Task: estimate the LDA result for CH3Cl (space group P2_1/c) (at 2 GPa).
Answer: lowest zone-centre optic mode frequency (negative when imaginary) 56.86 cm^-1

Task: estimate the SevenNet-0 (machine-learned potential) result for Mn14FeAl (space group Amm2).
Answer: lowest zone-centre optic mode frequency (negative when imaginary) 51.13 cm^-1